r²SCAN+rVV10 run on Sm-doped polar orthorhombic HfO2 (Pca2₁) with Sm on 6.25% of cation sites and charge-compensating vacancies on 1.56% of O sites, stress-free, one quasi-random Hf30Sm2O63 cell, uniform polarization reversal through the tetragonal structure (remark: not checked against measurements; the tetragonal structure is distorted) finished: ΔE_sw (switching barrier) = 72.3 meV per formula unit, ΔE(reversed − initial), same dopant site occupancy = 29.6 meV per formula unit, P_s along c (ΔP/2) = 48.8 μC cm⁻²
DFT (r2SCAN) run on polar orthorhombic (Pca21) HfO2, (011) film at +2% biaxial strain, uniform polarization reversal with oxygen crossing the cation planes, through Pbcm (remark: not checked against measurements) finished: ΔE_sw (switching barrier) = 179.8 meV per formula unit, P_s along c (ΔP/2) = 73.3 μC cm⁻²
HSE06 on r²SCAN+rVV10 geometries run on polar orthorhombic (Pca21) ZrO2 with La on 6.25% of the cation sites, Ge on 3.12% of the cation sites and compensating vacancies on 1.56% of the O sites, stress-free, one quasi-random Zr29La2GeO63 cell, uniform polarization reversal through the tetragonal structure (remark: not checked against measurements; probably an upper bound) finished: ΔE_sw (switching barrier) = 26.3 meV per formula unit
r²SCAN+rVV10 run on defective WZ GaN ([V_cation] = 2.08% of cation sites, [V_N] = 2.08% of N sites, mutually compensating), stress-free, Ga47N47 cell, uniform polarization reversal through the layered hexagonal structure (remark: not checked against measurements) finished: ΔE_sw (switching barrier) = 417.7 meV per formula unit, ΔE(reversed − initial), same dopant site occupancy = -0.1 meV per formula unit
HSE06 on r²SCAN+rVV10 geometries run on polar orthorhombic (Pca21) HfO2 with Y on 12.5% of the cation sites, Ce on 6.25% of the cation sites and compensating vacancies on 3.12% of the O sites, stress-free, one quasi-random Hf26Y4Ce2O62 cell, uniform polarization reversal with oxygen crossing the cation planes, through Pbcm (remark: not checked against measurements; the polar phase is strongly distorted) finished: ΔE_sw (switching barrier) = 226.8 meV per formula unit
DFT (PBEsol) run on Y-doped polar orthorhombic ZrO2 (Pca2₁) with Y on 6.25% of cation sites and charge-compensating vacancies on 1.56% of O sites, (001) film at +2% biaxial strain, one quasi-random Zr30Y2O63 cell, uniform polarization reversal with oxygen crossing the cation planes, through Pbcm (remark: not checked against measurements) finished: ΔE_sw (switching barrier) = 142.1 meV per formula unit, ΔE(reversed − initial), same dopant site occupancy = 2.9 meV per formula unit, P_s along c (ΔP/2) = 68.8 μC cm⁻²
DFT (LDA) run on Hf0.5Zr0.5O2 (polar orthorhombic, No. 29) doped with Y and Nb on 12.5% and 12.5% of the cation sites respectively, stress-free, one quasi-random Hf12Zr12Y4Nb4O64 cell, uniform polarization reversal with oxygen crossing the cation planes, through Pbcm (remark: not checked against measurements) finished: ΔE_sw (switching barrier) = 129.0 meV per formula unit, ΔE(reversed − initial), same dopant site occupancy = 0.4 meV per formula unit, P_s along c (ΔP/2) = 66.3 μC cm⁻²
DFT (r2SCAN) run on polar orthorhombic (Pca21) HfO2 with Al on 6.25% of the cation sites and compensating vacancies on 1.56% of the O sites, (111) film at +1% biaxial strain, one quasi-random Hf30Al2O63 cell, lowest unconstrained path found for polarization reversal in 32 formula units (remark: not checked against measurements) finished: ΔE_sw (switching barrier) = 42.4 meV per formula unit
HSE06 on r²SCAN+rVV10 geometries run on Gd-doped polar orthorhombic Hf0.5Zr0.5O2 (Pca2₁) with Gd on 6.25% of cation sites and charge-compensating vacancies on 1.56% of O sites, (001) film at 0% biaxial strain, one quasi-random Hf15Zr15Gd2O63 cell, uniform polarization reversal through the tetragonal structure (remark: not checked against measurements) finished: ΔE_sw (switching barrier) = 48.0 meV per formula unit
DFT (r2SCAN) run on HfO2 (Pca2₁) doped with Ti at 6.25% of the cation sublattice, (001) film at -1% biaxial strain, one quasi-random Hf30Ti2O64 cell, uniform polarization reversal with oxygen crossing the cation planes, through Pbcm (remark: not checked against measurements) finished: ΔE_sw (switching barrier) = 160.7 meV per formula unit, ΔE(reversed − initial), same dopant site occupancy = 0.1 meV per formula unit, P_s along c (ΔP/2) = 68.9 μC cm⁻²
DFT (r2SCAN) run on Ga-doped polar orthorhombic ZrO2 (Pca2₁) with Ga on 6.25% of cation sites and charge-compensating vacancies on 1.56% of O sites, stress-free, one quasi-random Zr30Ga2O63 cell, uniform polarization reversal with oxygen crossing the cation planes, through Pbcm (remark: not checked against measurements) finished: ΔE_sw (switching barrier) = 137.4 meV per formula unit, ΔE(reversed − initial), same dopant site occupancy = 9.4 meV per formula unit, P_s along c (ΔP/2) = 73.2 μC cm⁻²
DFT (PBEsol) run on Sc-doped wurtzite GaN (33.3% of cations replaced), dopants in full columns along [0001], stress-free, Ga32Sc16N48 cell, lowest unconstrained path found for polarization reversal in 48 formula units (remark: not checked against measurements) finished: ΔE_sw (switching barrier) = 85.3 meV per formula unit
HSE06 on r²SCAN+rVV10 geometries run on Dy-doped polar orthorhombic HfO2 (Pca2₁) with Dy on 6.25% of cation sites and charge-compensating vacancies on 1.56% of O sites, stress-free, one quasi-random Hf30Dy2O63 cell, uniform polarization reversal through the tetragonal structure (remark: not checked against measurements; the tetragonal structure is distorted) finished: ΔE_sw (switching barrier) = 62.3 meV per formula unit
DFT (r2SCAN) run on wurtzite Al0.67Sc0.33N with Be on 4.17% of the cation sites and O on 4.17% of the anion sites, stress-free, one quasi-random Al30Sc16Be2N46O2 cell, lowest unconstrained path found for polarization reversal in 48 formula units (remark: not checked against measurements) finished: ΔE_sw (switching barrier) = 54.6 meV per formula unit
DFT (LDA) run on polar orthorhombic (Pca21) HfO2 with Si on 6.25% of the cation sites, (001) film at -3% biaxial strain, one quasi-random Hf30Si2O64 cell, uniform polarization reversal through the tetragonal structure (remark: not checked against measurements; the tetragonal structure is distorted) finished: ΔE_sw (switching barrier) = 91.4 meV per formula unit, ΔE(reversed − initial), same dopant site occupancy = 12.3 meV per formula unit, P_s along c (ΔP/2) = 58.9 μC cm⁻²
HSE06 on r²SCAN+rVV10 geometries run on polar orthorhombic (Pca21) Hf0.5Zr0.5O2 with La on 3.12% of the cation sites, Sc on 3.12% of the cation sites and compensating vacancies on 1.56% of the O sites, stress-free, one quasi-random Hf15Zr15LaScO63 cell, uniform polarization reversal with the polar and spacer layers swapping roles (remark: not checked against measurements; may be too low, as this method's own top may lie elsewhere; another path to the same state is lower) finished: ΔE_sw (switching barrier) = 49.4 meV per formula unit
DFT (r2SCAN) run on wurtzite-structure AlN containing 4.17 at.% magnesium and 2.08 at.% vanadium relative to total cations, stress-free, one quasi-random Al45Mg2VN48 cell, lowest unconstrained path found for polarization reversal in 48 formula units (remark: not checked against measurements) finished: ΔE_sw (switching barrier) = 84.4 meV per formula unit
r²SCAN+rVV10 run on wurtzite AlN doped with 16.7% Sc on the cation sites, (0001) film at +2% biaxial strain, one quasi-random Al40Sc8N48 cell, uniform polarization reversal through the layered hexagonal structure (remark: not checked against measurements) finished: ΔE_sw (switching barrier) = 194.4 meV per formula unit, ΔE(reversed − initial), same dopant site occupancy = 0.8 meV per formula unit
DFT (LDA) run on Hf-substituted wurtzite GaN (cation-site fraction 18.8%) with compensating cation vacancies (cation-site fraction 6.25%), stress-free, one quasi-random Ga36Hf9N48 cell, lowest unconstrained path found for polarization reversal in 48 formula units (remark: not checked against measurements) finished: ΔE_sw (switching barrier) = 70.4 meV per formula unit
DFT (LDA) run on wurtzite GaN doped with 16.7% Lu on the cation sites, stress-free, one quasi-random Ga40Lu8N48 cell, uniform polarization reversal through the layered hexagonal structure (remark: not checked against measurements) finished: ΔE_sw (switching barrier) = 340.5 meV per formula unit, ΔE(reversed − initial), same dopant site occupancy = 1.5 meV per formula unit, P_s along c (ΔP/2) = 125.6 μC cm⁻²
DFT (r2SCAN) run on wurtzite Ga0.75Sc0.25N doped with 12.5% Gd on the cation sites, stress-free, one quasi-random Ga30Sc12Gd6N48 cell, uniform polarization reversal through the layered hexagonal structure (remark: not checked against measurements) finished: ΔE_sw (switching barrier) = 209.9 meV per formula unit, ΔE(reversed − initial), same dopant site occupancy = 3.4 meV per formula unit
DFT (r2SCAN) run on wurtzite AlN doped with 41.7% Sc on the cation sites, (0001) film at +3% biaxial strain, one quasi-random Al28Sc20N48 cell, uniform polarization reversal through the layered hexagonal structure (remark: not checked against measurements) finished: ΔE_sw (switching barrier) = 41.8 meV per formula unit, ΔE(reversed − initial), same dopant site occupancy = -1.5 meV per formula unit
r²SCAN+rVV10 run on polar orthorhombic (Pca21) Hf0.5Zr0.5O2 with Ge on 6.25% of the cation sites, (111) film at 0% biaxial strain, one quasi-random Hf15Zr15Ge2O64 cell, uniform polarization reversal through the tetragonal structure (remark: not checked against measurements) finished: ΔE_sw (switching barrier) = 31.7 meV per formula unit, ΔE(reversed − initial), same dopant site occupancy = 9.8 meV per formula unit, P_s along c (ΔP/2) = 44.8 μC cm⁻², out-of-plane spontaneous polarization = 26.2 μC cm⁻²
r²SCAN+rVV10 run on wurtzite AlN doped with 25% Sc on the cation sites, (0001) film at +3% biaxial strain, one quasi-random Al36Sc12N48 cell, uniform polarization reversal through the layered hexagonal structure (remark: not checked against measurements) finished: ΔE_sw (switching barrier) = 101.2 meV per formula unit, ΔE(reversed − initial), same dopant site occupancy = 3.2 meV per formula unit
DFT (PBEsol) run on Ga-doped polar orthorhombic Hf0.5Zr0.5O2 (Pca2₁) with Ga on 18.8% of cation sites and charge-compensating vacancies on 4.69% of O sites, stress-free, one quasi-random Hf13Zr13Ga6O61 cell, uniform polarization reversal with oxygen crossing the cation planes, through Pbcm (remark: not checked against measurements) finished: ΔE_sw (switching barrier) = 151.2 meV per formula unit, ΔE(reversed − initial), same dopant site occupancy = 0.8 meV per formula unit, P_s along c (ΔP/2) = 84.8 μC cm⁻²
HSE06 on r²SCAN+rVV10 geometries run on polar orthorhombic HfO2 with both Sn substitution (3.12% of cation sites) and uncompensated O-site vacancies (3.12% of O sites), stress-free, one quasi-random Hf31SnO62 cell, uniform polarization reversal with the polar and spacer layers swapping roles (remark: not checked against measurements; may be too low, as this method's own top may lie elsewhere; another path to the same state is lower) finished: ΔE_sw (switching barrier) = 46.3 meV per formula unit
r²SCAN+rVV10 run on HfO2 (Pca2₁) doped with Ce at 6.25% of the cation sublattice, stress-free, one quasi-random Hf30Ce2O64 cell, lowest unconstrained path found for polarization reversal in 32 formula units (remark: not checked against measurements) finished: ΔE_sw (switching barrier) = 56.9 meV per formula unit
DFT (LDA) run on wurtzite-structure AlN containing 8.33 at.% magnesium and 8.33 at.% silicon relative to total cations, stress-free, one quasi-random Al40Mg4Si4N48 cell, lowest unconstrained path found for polarization reversal in 48 formula units (remark: not checked against measurements) finished: ΔE_sw (switching barrier) = 87.4 meV per formula unit
HSE06 on r²SCAN+rVV10 geometries run on ZrO2 (Pca2₁) doped with Ge at 6.25% of the cation sublattice, (001) film at -3% biaxial strain, one quasi-random Zr30Ge2O64 cell, lowest unconstrained path found for polarization reversal in 32 formula units (remark: not checked against measurements; the path passes a structure below both polar states) finished: ΔE_sw (switching barrier) = 5.0 meV per formula unit
r²SCAN+rVV10 run on Ca-doped polar orthorhombic Hf0.5Zr0.5O2 (Pca2₁) with Ca on 3.12% of cation sites and charge-compensating vacancies on 1.56% of O sites, stress-free, one quasi-random Zr16Hf15CaO63 cell, uniform polarization reversal with oxygen crossing the cation planes, through Pbcm (remark: not checked against measurements) finished: ΔE_sw (switching barrier) = 149.7 meV per formula unit, ΔE(reversed − initial), same dopant site occupancy = 0.8 meV per formula unit, P_s along c (ΔP/2) = 66.1 μC cm⁻²
HSE06 on r²SCAN+rVV10 geometries run on ZrO2 (polar orthorhombic, No. 29) doped with Gd and Ta on 3.12% and 3.12% of the cation sites respectively, stress-free, one quasi-random Zr30GdTaO64 cell, lowest unconstrained path found for polarization reversal in 32 formula units (remark: not checked against measurements) finished: ΔE_sw (switching barrier) = 32.8 meV per formula unit
DFT (PBEsol) run on wurtzite ZnO with Mg on 33.3% of the cation sites, (0001) film at 0% biaxial strain, one quasi-random Zn32Mg16O48 cell, lowest unconstrained path found for polarization reversal in 48 formula units (remark: not checked against measurements) finished: ΔE_sw (switching barrier) = 53.5 meV per formula unit